## bond scission of adsorbed CH2C(CH)CH2 that gives CH2C(C)CH2* and H* on molybdenum (111)
rev-vdW-DF2 results
remark: not checked against measurements
ΔE_rxn (species adsorbed separately): -0.50 eV

## reaction CN* → C* + N* on N-terminated ε-TaN(10-11)
rev-vdW-DF2 results
remark: not checked against measurements
ΔE_rxn (species adsorbed separately): 0.22 eV

## bond scission of adsorbed CH3CH2CH2C that gives CH3CH2CHC* and H* on nickel (111)
RPBE//rev-vdW-DF2 results
remark: not checked against measurements
ΔE_rxn (species adsorbed separately): 0.25 eV

## methylated amorphous SiO2 with 2.8 Si-CH3/nm² and 1.4 OH/nm² (model of SiOCH), reaction OH* + BuSH → SBu* + H2O (BuSH = butanethiol), 1.45 nm² surface unit cell
rev-vdW-DF2//r2SCAN+rVV10 results
remark: not checked against measurements; one patch of a glass that a learned potential made; the slab may have a lower form
reaction energy with the products still adsorbed, referenced to the separated reactants: -0.01 eV
ΔEr for non-interacting reactants going to non-interacting products: 0.25 eV
energy cost of desorbing the volatile by-product: 0.26 eV